First-principles data

Li3Nd2(BO3)3 (P21/c) was studied in HSE06 hybrid DFT (remark: 4f levels left out), where its calculated least direct gap equals 6.50 eV.
BaCu2Te2 (Pnma) was studied in HSE06 hybrid DFT, where its calculated least direct gap equals 1.24 eV.
Within HSEsol, PbSnTeSe (R3m) is found to have a calculated least direct gap of 0.32 eV, a calculated band gap with spin-orbit coupling of 0.00 eV, a density of 7.44 g/cm³ and an energy above competing phases of 30 meV/atom.
CdIn4As4Se (R3m) was studied in HSE06 hybrid DFT, where its calculated least direct gap equals 0.37 eV, its calculated band gap with spin-orbit coupling equals 0.24 eV, its density equals 5.51 g/cm³ and its energy above competing phases equals 9 meV/atom.
BaO2·8H2O (C2/c) was studied in HSE06 hybrid DFT, where its calculated least direct gap equals 5.57 eV.
ScMoO4 (P2/c) was studied in HSE06 hybrid DFT, where its calculated least direct gap equals 1.73 eV.
Hg2CdSe2S (Cm) was studied in HSE06 hybrid DFT, where its calculated least direct gap equals 0.52 eV and its calculated band gap with spin-orbit coupling equals 0.44 eV.
Sr6YIn(BO3)6 (R-3) was studied in HSE06 hybrid DFT, where its calculated least direct gap equals 6.09 eV and its density equals 4.41 g/cm³.